{"compound": "cubic Y2O3", "system": "Al on the Y site (Al_Y), yttrium site having 6 oxygen neighbours, mean distance 2.28 Å, excess of spin-up over spin-down worth 2 μB at charge +2 and 1 μB at charge +1", "method": "HSE", "remark": "such values missed their lab check", "effective phonon energy ħΩ in charge state +2, along the +2/+1 configuration coordinate [meV]": 32, "reorganisation energy λ for q = +1, starting at the q = +2 equilibrium geometry [eV]": 1.17, "S_HR in charge state +1, from the geometry of charge state +2": 29, "effective phonon energy ħΩ in charge state +1, along the +2/+1 configuration coordinate [meV]": 36}